crystal	symmetry	case	functional	remark	result
La3In2Ge	P-3m1	-	r2SCAN meta-GGA	-	density of states within about 0.2 eV of the Fermi level 0.465 states/eV per atom
Mg5Sb(1 0 0)	Cmmm	6.6-Å-thick slab	r2SCAN meta-GGA	-	surface energy 0.65 J/m²
δ-titanium(III) nitride	-	Y_Ti center, on 1 of 16 sublattice sites	r2SCAN meta-GGA	-	lattice constant a 4.284 Å; mean distance from the doped site to its 6 nearest neighbours 2.246 Å; change in volume per atom 3.193 %
Fe2CoNi4(1 1 0)	I4/mmm	7.0-Å-thick slab	r2SCAN meta-GGA	-	mean distance to the nearest neighbour 2.420 Å; distance between the film's outermost nuclei 5.394 Å; shortest distance between two atoms 2.403 Å
Cu2CoGeS4	I-42m	-	HSEsol	not the ground state	calculated widest gap near the Fermi level 1.278 eV; calculated gap between filled and empty levels 1.278 eV; largest spin moment on one atom 2.503 μB
SiGe	P-4m2	Va_Ge^{0} center (next to 2 Ge and 2 Si), 64-site supercell	HLE16	doubtful	net spin moment of the cell 2.001 μB
NbSn2(1 0 0)	I4/mcm	10.3-Å-thick slab	SCAN+rVV10	-	work function 4.67 eV
VNICl3	P-1	2D slab, 1 layer thick	HSE06+D3	-	calculated smallest direct gap 2.585 eV